r²SCAN run on In-Ga-O in the amorphous phase (In:Ga at. ratio 1:5), O atom (neighbours Ga at 1.85 Å (which has 5 O), Ga at 1.86 Å (3 O), Ga at 1.88 Å (5 O); 2.91 Å from the defect) at interstitial H (charge -1; as H on metal; nearest metals Ga at 1.5 Å, Ga at 2.2 Å, Ga at 2.6 Å, Ga at 3.2 Å and Ga at 3.3 Å) (remark: not checked against measurements; a learned potential made the glass; usually not the lowest form at this charge; without the cell's charged background, about 0.2 eV higher per unit of positive charge; with the core hole its sign may differ) finished: initial-state O 1s core-level binding energy shift relative to the O average in the defect-free film = -0.04 eV, initial-state chemical shift of the O 1s XPS binding energy from the same atom's defect-free value = -0.24 eV